- Al6WO12 (R-3): a learned potential, Reuss's bound at 300 K, on a structure that the potential relaxed and DFT didn't K$_R$ (300 K, MLIP) 254.9 GPa